First-principles data

HSE predicts that rhombohedral ScLiSe2 (space group R3m, No. 160) has a calculated smallest direct gap of 2.957 eV.

GGA-PBEsol gives monoclinic Ni5In (space group C2/m, No. 12) a density of 9.600 g/cm³, a mean distance to the nearest neighbour of 2.488 Å, a lattice constant a of 4.412 Å, a lattice constant b of 7.732 Å, a lattice constant c of 4.374 Å and a β of the conventional cell of 108.8 °.

r²SCAN gives cubic Hf3InN (space group Pm-3m, No. 221) a formation energy of -0.80 eV/atom.

GGA-PBEsol predicts that Ge6SiC (space group P3m1) has a formation energy of 0.33 eV/atom.